First-principles data

We ran DFT-HSE06 on Pt on Ga's site in wurtzite GaN in P63mc (charge -1, spin 1, about C3v symmetry, nucleus: Ga with 4 N at 1.90 to 1.96 Å, 3.03 Å from the atom with the most spin, mean of 3 alike) and found that its nuclear quadrupole coupling constant (NQCC) of gallium-69 is -12.2 MHz, its EFG asymmetry (V_xx − V_yy)/V_zz is 0.29, its integrated spin magnetization in the atom's Voronoi volume is 0.008 electrons, its s contribution to the site's PAW-sphere spin magnetisation is 0.002 electrons, its p-orbital spin population in the atom's PAW sphere is 0.004 electrons and its d-projected spin magnetization within the atom's PAW sphere is 0.002 electrons.

When F on O's site next to Li on Ga's site in beta-Ga2O3 in C2/m (charge +1, spin 1, on the Ga site with 4 O at a mean 1.84 Å and the O site with 3 Ga at a mean 1.91 Å, about Cs symmetry, nucleus: Ga with 4 O at 1.82 to 1.89 Å, 1.89 Å from the atom with the most spin, mean of 2 alike) is calculated with DD-PBE0 on HSE06 geometries (remark: the sign means little, as η is near 1), the nuclear quadrupole coupling constant (NQCC) of gallium-69 is 24.1 MHz.